Sn2GeSiO6 (space group R3) | DFT-HSE06 | computed min. direct gap 3.959 eV